Computed values

| Crystal | Symmetry | Case | Theory | Remark | Result |
|---|---|---|---|---|---|
| cubic AuAl₂ | Fm3̄m, cubic | K diffusion via vacancies, Al-substitutional, in a pair with V_Al, rich limits at Δμi = 0 or zero vacancy formation energy, whichever is reached first, without other compounds | optB86b-vdW on r2SCAN geometries | the same calculation in r2SCAN missed its lab check; may not be converged with the cell's size; diffusion in real samples may be far faster | Q with thermal equilibrium vacancies (Au-rich limit) 0.87 eV; Q with thermal equilibrium vacancies (Al-rich limit) 1.53 eV |
| orthorhombic RhSi | Pnma, orthorhombic | Al diffusion via vacancies, Si sublattice, paired with V_Si, lattice parameters b < a < c, rich limits at the elemental references or the onset of spontaneous vacancy formation, other compounds not considered | PBEsol on r2SCAN geometries | the same calculation in r2SCAN missed its lab check; diffusion in real samples may be far faster | Q with thermal equilibrium vacancies (Rh-rich limit) 2.39 eV; Q with thermal equilibrium vacancies (Si-rich limit) 4.16 eV |
| hexagonal VN | P6̄m2, hexagonal | Ag diffusion via vacancies, N-substitutional, in a pair with V_N, rich limits at Δμi = 0 or zero vacancy formation energy, whichever is reached first, without other compounds | optB86b-vdW on r2SCAN geometries | the same calculation in r2SCAN missed its lab check; an upper bound; diffusion in real samples may be far faster | Q with thermal equilibrium vacancies (V-rich limit) 3.45 eV; Q with thermal equilibrium vacancies (N-rich limit) 6.19 eV |
| hexagonal TiB₂ | P6/mmm, hexagonal | Pt diffusion via vacancies, Ti-substitutional, in a pair with V_Ti, rich limits at Δμi = 0 or zero vacancy formation energy, whichever is reached first, without other compounds | PBEsol on r2SCAN geometries | the same calculation in r2SCAN missed its lab check; may not be converged with the cell's size; diffusion in real samples may be far faster | Q with thermal equilibrium vacancies (Ti-rich limit) 10.36 eV; Q with thermal equilibrium vacancies (B-rich limit) 6.97 eV |